We ran r2SCAN on vacant O site near the junction of SiO$_2$ with the (110) surface of Si (2.6 Å into the amorphous SiO2 from interface 1, total charge 0, reaction: Si-Si + a free H atom → Si• + H-Si, or a bridge of H) (remark: one path at one site in one model; only H's modes are counted, with one too many at the saddle; not checked against measurements) and found that its zero-point correction to the forward barrier (with hydrogen) is 0.126 eV, its zero-point correction to the forward barrier (with deuterium) is 0.089 eV, its zero-point correction to the reverse barrier (with hydrogen) is -0.049 eV, its zero-point correction to the reverse barrier (with deuterium) is -0.035 eV, its zero-point correction to the reaction energy (with hydrogen) is 0.176 eV and its zero-point correction to the reaction energy (with deuterium) is 0.124 eV.